DFT results

r2SCAN+U+rVV10 predicts that CsCu2NiCl8 [P-3] has a μ_0M_s of 0.041 T and a spin polarization P at the Fermi energy of -100 %.
r2SCAN gives Cs<sub>3</sub>KTc<sub>2</sub>O<sub>8</sub> [C2/m] a μ_0M_s of 0.077 T.
r2SCAN gives LiScPaS<sub>4</sub> [Imma] a μ_0M_s of 0.070 T.
r2SCAN+U gives UMoO5 [C2/c] a μ_0M_s of 0.24 T.
r2SCAN predicts that NaEuVO<sub>4</sub> [Cmcm] has a μ_0M_s of 0.79 T and a spin polarization P at the Fermi energy of 100 %.
r2SCAN gives Sr<sub>4</sub>Al<sub>3</sub>Ge [Pmm2] a μ_0M_s of 0.023 T and a spin polarization P at the Fermi energy of -7 %.
r2SCAN+U gives BaSnVF6 [P1] a μ_0M_s of 0.25 T.
r2SCAN+U predicts that Mn<sub>3</sub>O<sub>2</sub>F<sub>4</sub> [P-1] has a μ_0M_s of 1.45 T.
r2SCAN+rVV10 predicts that FrUSe2 [P63/mmc] has a μ_0M_s of 0.25 T and a spin polarization P at the Fermi energy of 100 %.
r2SCAN+U+rVV10 gives KHg<sub>2</sub>MnBr<sub>8</sub> [P-1] a μ_0M_s of 0.13 T.
r2SCAN gives MgRu<sub>2</sub>O<sub>6</sub> [P321] a μ_0M_s of 0.001 T and a spin polarization P at the Fermi energy of -32 %.
r2SCAN+rVV10 predicts that SrCuCrTe<sub>3</sub> [Cmcm] has a μ_0M_s of 0.23 T and a spin polarization P at the Fermi energy of 59 %.
r2SCAN+rVV10 gives Cs3Ce3ThSe8 [R-3m] a μ_0M_s of 0.021 T.
r2SCAN+U gives Cu<sub>2</sub>NiTaO<sub>6</sub> [P1] a μ_0M_s of 0.11 T.
r2SCAN gives Cr3Rh3Ir2 [Immm] a μ_0M_s of 0.21 T and a spin polarization P at the Fermi energy of 10 %.
r2SCAN predicts that CoRhIr<sub>2</sub> [I4/mmm] has a μ_0M_s of 0.58 T and a spin polarization P at the Fermi energy of -24 %.
r2SCAN gives NbNi2Rh6 [C2/m] a μ_0M_s of 0.19 T and a spin polarization P at the Fermi energy of -11 %.
r2SCAN+U predicts that Fr<sub>2</sub>NaTiF<sub>6</sub> [C2/m] has a μ_0M_s of 0.064 T.
r2SCAN predicts that MoMnFe [Imma] has a μ_0M_s of 0.34 T and a spin polarization P at the Fermi energy of -17 %.
r2SCAN predicts that Fe<sub>2</sub>RhPd<sub>9</sub> [P4/mmm] has a μ_0M_s of 0.75 T and a spin polarization P at the Fermi energy of -68 %.
r2SCAN gives Lu<sub>4</sub>Os<sub>7</sub>Ge<sub>6</sub> [Im-3m] a μ_0M_s of 0.062 T and a spin polarization P at the Fermi energy of -13 %.
r2SCAN+rVV10 predicts that C<sub>22</sub>H<sub>24</sub>CuN<sub>6</sub>O<sub>10</sub> [P-1] has a μ_0M_s of 0.020 T.
r2SCAN+U predicts that Li<sub>2</sub>FeSi<sub>4</sub>O<sub>10</sub> [P-1] has a μ_0M_s of 0.23 T.
r2SCAN predicts that Li<sub>6</sub>CrH<sub>8</sub> [Fm-3m] has a μ_0M_s of 0.35 T and a spin polarization P at the Fermi energy of 100 %.
r2SCAN predicts that Fe<sub>3</sub>Co<sub>2</sub>Ir [Cmmm] has a μ_0M_s of 2.22 T and a spin polarization P at the Fermi energy of -55 %.
r2SCAN gives KLiPa2S5 [I4/mcm] a μ_0M_s of 0.11 T.
r2SCAN+rVV10 predicts that Y<sub>3</sub>SbS [Pnma] has a μ_0M_s of 0.042 T and a spin polarization P at the Fermi energy of 17 %.
r2SCAN+U predicts that SrInMoF6 [P-31c] has a μ_0M_s of 0.21 T.
r2SCAN predicts that CrRh<sub>5</sub>Ir<sub>2</sub> [I4/mmm] has a μ_0M_s of 0.17 T and a spin polarization P at the Fermi energy of 15 %.
r2SCAN gives Ni<sub>3</sub>Pt [I4/mmm] a μ_0M_s of 0.68 T and a spin polarization P at the Fermi energy of -75 %. In experiments on Ni0.75Pt0.25 (alloy), the saturation moment per atom is 0.44 μB.
r2SCAN+U+rVV10 gives SrIn<sub>2</sub>CrBr<sub>6</sub> [P-1] a μ_0M_s of 0.14 T.
r2SCAN predicts that LaY<sub>2</sub>Rh [Pnma] has a μ_0M_s of 0.043 T and a spin polarization P at the Fermi energy of 16 %.